Calculated properties

According to r2SCAN, BaIrZn2In [P4/mmm] (remark: metallic, and in good metals electrons carry most of the heat) has a bulk-to-shear modulus ratio of 2.52, a compressional wave velocity of 3.84 km s⁻¹, a vt of 1.96 km s⁻¹, an average sound speed v_avg of 2.19 km s⁻¹, a θD of 224 K and a minimum lattice thermal conductivity κ_min of 0.51 W/mK.

At the HSE06 level, C16H12BrFO2S [P-1] shows a computed energy band gap of 4.4 eV.

At the r²SCAN+U level, Mg2NiSbO6 [P21/m, #11] shows a nickel electric field gradient (Vzz) of 3.00 ×10²¹ V/m², an EFG asymmetry parameter η at the Ni site of 0.85, a Ni NQCC (absolute value) of 11.8 MHz, a highest ν_NQR(Ni) of 6.55 MHz, an antimony electric field gradient (Vzz) of 14.2 ×10²¹ V/m² and an EFG asymmetry parameter η at the Sb site of 0.44.

At the r2SCAN level, PdAlO2 [R-3m, #166] shows a bulk modulus B of 207 GPa.

At the r²SCAN+rVV10 level, Tl2CeP2S7 [P21/c] shows a dNN(P–S) of 2.01 Å, a dNN(Ce–S) of 2.89 Å and a dNN(Tl–S) of 3.14 Å.

According to r²SCAN+rVV10, ScTa2S6 [C2/m, #12] has a ρλ product along the least favorable axis of 213 ×10⁻¹⁶ Ω m².

According to r2SCAN, Mg2Pd8Zn [P4/mmm, #123] has a computed energy band gap of 0.0 eV.

According to r²SCAN+rVV10, RbPaOCl4 [C2/m] has a Bader partial charge averaged over Rb sites of 0.87 e, a Bader partial charge averaged over Pa sites of 2.84 e, a Bader partial charge averaged over O sites of -1.14 e and a Bader partial charge averaged over Cl sites of -0.64 e.

According to r²SCAN+rVV10, K3LaBi2Te6 [C2/m, #12] has an average QTAIM atomic volume of K of 22.7 Å3, an average QTAIM atomic volume of La of 23.9 Å3, an average QTAIM atomic volume of Bi of 26.7 Å3 and an average QTAIM atomic volume of Te of 50.0 Å3.

At the r2SCAN level, Ta2NbFe3 [P4/mmm, #123] shows an E_form of 0.0 eV per atom.

At the r2SCAN level, Pd8AgAs2 [C2/m] shows an average QTAIM atomic volume of Pd of 16.6 Å3, an average QTAIM atomic volume of Ag of 16.2 Å3 and an average QTAIM atomic volume of As of 13.4 Å3.

At the r²SCAN shifted to the HSE06 gap level, Ba2PdF6 [Cmce, #64] shows an E_onset (direct absorption, α = 1/μm) of 4.42 eV, a computed energy difference ΔE (absorption onset minus band gap) of 0.32 eV, an E_onset (direct absorption, α = 10/μm) of 6.99 eV, a direct optical absorption coefficient α at λ = 589 nm of 0.00 per μm and a maximum theoretical PV efficiency for a 0.5-micrometer-thick absorber (direct absorption only) of 0.0 %.